Calculated properties

orthorhombic BaLaCuS₂Se (Cmcm)
functional: r²SCAN
effective mass of electrons: 0.71 mₑ

In3Al2As3Sb2 (R3m)
functional: TASK
effective mass of electrons: 0.07 mₑ

tetragonal Th₄N₄BrCl₃ (I4mm)
functional: LAK
effective mass of electrons: 0.74 mₑ

orthorhombic indium arsenate (C222₁)
functional: r²SCAN
effective mass of electrons: 0.39 mₑ

cubic ZrPtGe (F-43m)
functional: LDA+SOC
effective mass of electrons: 1.14 mₑ

ZnGeS2 (P3m1)
functional: vdW-DF3-opt1
effective mass of electrons: 0.32 mₑ

tetragonal Mg₂AuGaS₄ (I-42m)
functional: HLE16
effective mass of electrons: 0.31 mₑ

orthorhombic MgZn₃Se₄ (Pmm2)
functional: PBEsol+U
effective mass of electrons: 0.13 mₑ

orthorhombic Na₃Sr₃Zn₃Bi₂As (Imm2)
functional: optPBE-vdW
remark: doubtful: the gap is so narrow that the bands may be inverted
effective mass of electrons: 0.21 mₑ

cubic Ca₃PbO₅ (P-43m)
functional: BEEF-vdW
effective mass of electrons: 0.33 mₑ

LaYO2Te (I4mm)
functional: PBEsol
effective mass of electrons: 5.10 mₑ

monoclinic AsSeCl (P2₁/m)
functional: LDA
effective mass of electrons: 0.26 mₑ

KTlAg4Nb2S8 (Pm)
functional: r²SCAN
remark: doubtful: it relaxed to a cell whose proportions differ from the given one's by over 8%
effective mass of electrons: 1.05 mₑ

monoclinic SrCa₅S₆ (C2/m)
functional: HSE12+SOC
remark: doubtful
effective mass of electrons: 0.40 mₑ

CaAgTeCl (R-3m)
functional: r2SCAN+D3(BJ)
effective mass of electrons: 0.30 mₑ

orthorhombic Sr₂PtO₄ (Cmmm)
functional: PBEsol
effective mass of electrons: 1.61 mₑ

Ag3C3N3TeS2 (Cm)
functional: r²SCAN
effective mass of electrons: 0.52 mₑ

CdZn7S5Se3 (P3m1)
functional: N12
effective mass of electrons: 0.17 mₑ

GePtO4 (I41md)
functional: PBEsol
effective mass of electrons: 0.44 mₑ

monoclinic Na₂In₂S₃Se (C2)
functional: rev-vdW-DF2
effective mass of electrons: 0.25 mₑ

triclinic PtTeClF (P-1)
functional: rev-vdW-DF2
remark: doubtful
effective mass of electrons: 0.49 mₑ

rhombohedral Mg₂SCl₂ (R-3m)
functional: r2SCAN+D3(BJ)
effective mass of electrons: 0.53 mₑ

KTiO3 (C2/m)
functional: r2SCAN-L
remark: doubtful
effective mass of electrons: 1.45 mₑ

NaRbK2OI2 (I4mm)
functional: r2SCAN+D3(BJ)
effective mass of electrons: 0.35 mₑ

tetragonal Rb₂Cd₂F₄BrCl (I4mm)
functional: PBEsol
effective mass of electrons: 0.42 mₑ

BiAlF6 (R-3)
functional: LDA
effective mass of electrons: 0.90 mₑ

Sr2AuN (R-3m)
functional: mTASK
effective mass of electrons: 0.27 mₑ

trigonal K₂BaMnBr₆ (P-3m1)
functional: PBEsol
effective mass of electrons: 1.65 mₑ

cubic barium gallate (Fd-3m)
functional: PBEsol
effective mass of electrons: 0.28 mₑ

trigonal CaInGeH (P3m1)
functional: PBEsol
effective mass of electrons: 0.25 mₑ

trigonal ZrSn₃S₄Se₄ (P3m1)
functional: r²SCAN
effective mass of electrons: 0.49 mₑ

monoclinic Rb₂Na₄Ag₂SO₃ (Pm)
functional: r²SCAN
effective mass of electrons: 0.70 mₑ